First-principles data

| compound | space group | method | result |
|---|---|---|---|
| Sc3O | P6_322 | HSE06 | calculated band gap 0.00 eV |
| CuCs5SbAs | R3m | PBEsol | formation energy -0.34 eV/atom |
| Al4BSb5 | Imm2 | PET-OMAD-S (machine-learned potential) | shear modulus (Hill average) 29.55 GPa; Young's modulus (Hill average) 75.37 GPa; Poisson's ratio (Hill average) 0.275; Vickers hardness (empirical estimate) 4.462 GPa; longitudinal speed of sound in a polycrystal 4.575 km/s; transverse speed of sound in a polycrystal 2.548 km/s |
| InScS2 | R3m | r²SCAN | calculated band gap 0.53 eV |